DFT results

Q: What does ωB97M-V//ωB97X-D3(BJ) give for the gas-phase dissociative ionization e⁻ + BMe2(iPr) → BMe2 + iPr⁺ + 2 e⁻ (remark: not checked against measurements)?
A: The Eth (thermochemical, 0 K) is 11.37 eV.

Task: estimate the B2GP-PLYP-D3(BJ)//ωB97X-D3(BJ) result for the gas-phase dissociative electron attachment e⁻ + SiMe3(OMe) → SiMe2(OMe)⁻ + CH3 (remark: not checked against measurements).
Answer: Eth (thermochemical, 0 K) 3.03 eV

Task: estimate the r2SCAN-D4//ωB97X-D3(BJ) result for the gas-phase dissociative electron attachment e⁻ + WF5(NH2) → WF4(NH2)⁻ + F (remark: not checked against measurements).
Answer: Eth (thermochemical, 0 K) 3.56 eV

Q: What does B2GP-PLYP-D3(BJ)//ωB97X-D3(BJ) give for the gas-phase dissociative ionization e⁻ + Ru(allyl)2(cod) → Ru(allyl)2⁺ + cod + 2 e⁻ (cod: 1,5-cyclooctadiene) (remark: not checked against measurements)?
A: The Eth (thermochemical, 0 K) is 9.45 eV.